Calculated properties

| Compound | Symmetry | Case | lab value | Method | Remark | Result |
|---|---|---|---|---|---|---|
| NbCo2Al | P4/mmm | - | - | DFT-r2SCAN | - | E_form -0.28 eV/atom |
| Al2TaVO8 | Cm | neutral O vacancy (site 5 of 8), 36-atom cell, from the pure elements | - | DFT-r2SCAN | doubtful: it includes the strain energy of another functional's geometry | energy of formation 4.18 eV |
| (11-20)-oriented CaMn2P2 surface | P-3m1, no. 164 | d_slab = 3.7 Å | - | DFT-PBE | doubtful: it includes the strain energy of another functional's geometry | surface energy σ 1.19 J m-2 |
| LiFeP | P4/nmm, no. 129 | As at the P position, 1 in every 8 substituted | - | SevenNet-l3i5 (machine-learned potential) | - | substitutional energy 0.72 eV |
| Ta6CN2 | P312, no. 149 | neutral N monovacancy (site 1 of 2), vs. pure elements, 27 atoms/cell | - | revTPSS | doubtful: it includes the strain energy of another functional's geometry | energy of formation 3.77 eV |
| InGa2Sb2Bi | P3m1, no. 156 | - | - | PET-OMAD-S (machine-learned potential) | - | VRH shear modulus G 20.93 GPa; VRH-averaged elastic modulus E 53.98 GPa; elastic tensor component C11 74.35 GPa; elastic tensor component C12 29.14 GPa; elastic tensor component C13 23.62 GPa; elastic tensor component C33 82.67 GPa |
| NbMoAl10 | R-3 | neutral Mo-on-Nb antisite, 48-atom cell, from the pure elements | - | DFT-PBEsol | - | energy of formation 0.07 eV |
| ScBi3S2Se2Te2 | - | 2D sheet | - | DFT-PBEsol | doubtful | CBM depth below vacuum 4.81 eV |
| B2 IrAl | Pm-3m | (110) surface, 6.3 Å film | - | DFT (LDA) | doubtful: it includes the strain energy of another functional's geometry | surface energy σ 2.32 J m-2 |
| delafossite LuAgO2 | - | Na at the Ag position, 1 in every 7 substituted | - | DFT-PBEsol | - | lattice constant a 3.394 Å; c 18.61 Å; average distance from the impurity site to the 2 nearest atoms 2.152 Å; change in cell volume per atom 0.397 % |
| Z-phase NbCrN | - | Bi at the Nb position, 25% Bi-doped | - | LDA (VWN) | - | average DOS within approximately ±0.4 eV of the Fermi level 0.521 states/eV per atom |
| VMnSi4 | C2/m, no. 12 | - | - | DFT-PBEsol | - | lattice constant a 8.123 Å; lattice constant b 3.066 Å; c 6.156 Å; theoretical density 5.108 g cm⁻³; average nearest-neighbor distance 2.473 Å; angle β between the conventional lattice vectors a and c 112.3 degrees |
| Fe2CoAu | Pmmm, no. 47 | - | - | DFT-PBE | - | total magnetic moment per atom 1.76 Bohr magnetons per atom |
| ordered Sn0.25Ge0.75 | Pmn21, no. 31 | B at the Ge position (next to 4 Ge), 8.33% B-doped | - | DFT (LDA) | - | average DOS within approximately ±0.4 eV of the Fermi level 0.161 states/eV per atom |
| TiCoSi | Pnma | (100) surface, 12.1 Å film | - | DFT (LDA) | - | surface energy σ 3.13 J m-2 |
| (0001)-oriented β-MoSi2 surface | - | d_slab = 8.8 Å | MoSi2 (I4/mmm): work function = 4.73 eV | DFT-PBE | - | vacuum work function 4.17 eV |
| (11-20)-oriented AgCuAl2 surface | R3m, no. 160 | d_slab = 5.8 Å | - | DFT-r2SCAN | - | average DOS within approximately ±0.2 eV of the Fermi level 0.351 states/eV per atom |
| CdI2-type H2ZnO2 | - | 2D sheet, 1L | - | r2SCAN+D3(BJ) | - | cleaving energy 0.63 J m-2 |
| Ag12In2GaSn | I4/mmm, no. 139 | - | - | rSCAN | - | average DOS within approximately ±0.4 eV of the Fermi level 0.287 states/eV per atom |
| SrSnPb2 | P4/mmm, no. 123 | - | - | WC | - | E_form -0.46 eV/atom |
| Os | P63/mmc | under +1.5% of biaxial strain in the (0001) plane | - | DFT-PBEsol | - | average DOS within approximately ±0.4 eV of the Fermi level 0.606 states/eV per atom |
| ordered Sn0.2Si0.1Ge0.7 | Cm, no. 8 | neutral Sn monovacancy (next to 4 Ge), vs. pure elements, 30 atoms/cell | - | DFT-r2SCAN | - | energy of formation 2.74 eV |
| diamond (C) | - | (110) slab, 8.8 Å film with H-terminated surfaces | - | DFT (LDA) | - | E_vac − E_VBM 3.32 eV |
| InGa3AsPSb2 | Cm | - | - | SevenNet-0 (machine-learned potential) | - | longitudinal sound velocity vl (polycrystalline) 3.678 km s⁻¹; polycrystalline transverse sound velocity 1.877 km s⁻¹; θD^el 207.7 K |